- WBO4 (I-4, no. 82): WC theoretical band gap 0.0 eV
- Ga2SSe2 (C2/m, no. 12), lattice fixed to that of Sc2SSe2: evGW@r2SCAN theoretical band gap 1.3 eV
- Mn2Cu9Sb (P4/mmm, no. 123), lattice fixed to that of Mn2Ni9Sb: N12 theoretical band gap 0.0 eV
- Ga4AsBi3 (R3m, no. 160): optB88-vdW theoretical band gap 0.0 eV
- chlorothiazide (C7H6ClN3O4S2) (P1, no. 1), +1.5% (001) biaxial strain: DD-r2SCANH theoretical band gap 6.2 eV
- Hf7Ni6 (R-3m), on the lattice of Ti7Ni6: HSE theoretical band gap 0.0 eV
- Cs2InBiBr6 (Fm-3m, no. 225), +1% (001) biaxial strain: HSE theoretical band gap 1.5 eV
- BaAuAlF6 (P312, no. 149), external pressure of 1.5 GPa: rSCAN theoretical band gap 1.8 eV